compound	space group	theory	work function [eV]
Zr4PdCd(103) surface	P4/mmm, No. 123	r²SCAN	3.99
LaPt5(21-31) surface	P6/mmm, No. 191	r²SCAN	4.58
W15FeB16(001) surface	C2, No. 5	r²SCAN	4.66
Ti4Ta2Nb5(01-1) surface	P-1, No. 2	r²SCAN	4.08